Compound	Symmetry	System	Theory	Result
cubic Cs2Mg2Be3F12	P213, no. 198	-	G₀W₀@r2SCAN, before the exciton	calculated Eg (G0W0, no excitonic correction) 12.73 eV
Mn2CuAl3	C2/m	-	r2SCAN	heat of formation -0.3 eV per atom
orthorhombic InAlAs2	Pna21, no. 33	-	r2SCAN	density 4.76 g cm⁻³; E_hull (compound itself excluded from the hull) 7 meV/atom; E_coh 3.43 eV per atom
monoclinic Si14Bi15Se6	Cm, no. 8	no spin	r2SCAN+rVV10	atomic volume 29 A^3/atom